Simulation summary

r²SCAN predicts that Si substituting for O (Si_O) (6-fold site) in Nb2SrBa3O9 in P-3m1 (1/18 substitution) (remark: doubtful: the moment doesn't fit the electron count, so bands are partly filled on this k-mesh) has a total magnetization of the cell of 0.875 μB and a maximum site-projected spin moment of 0.356 μB.